First-principles data

Q: What does PBE+D3(BJ) give for ordered W0.5Mo0.5STe (#156)?
A: The highest zone-centre vibration of the computed cell is 414.0 cm⁻¹.

Q: What does SevenNet-l3i5 (machine-learned potential) give for Mo2Co3Pt3 (#115)?
A: The highest zone-centre vibration of the computed cell is 198.2 cm⁻¹.

Task: estimate the DFT (PBE) result for matlockite-type BaFBr (P4/nmm).
Answer: highest zone-centre vibration of the computed cell 249.6 cm⁻¹

Q: What does DFT (PBE) give for A-type yttrium oxide?
A: The highest zone-centre vibration of the computed cell is 484.6 cm⁻¹.

Q: What does PET-MAD-S 1.6+D3(BJ) (machine-learned potential) give for SbAsSSeI2 (Pm) (1 + 1 superlattice)?
A: The highest zone-centre vibration of the computed cell is 360.9 cm⁻¹.

Q: What does MACE-MPA-0 (machine-learned potential) give for ordered Na0.5Li0.5SbSe2 (#25) (superlattice with a 1 + 1 repeat)?
A: The highest zone-centre vibration of the computed cell is 230.5 cm⁻¹.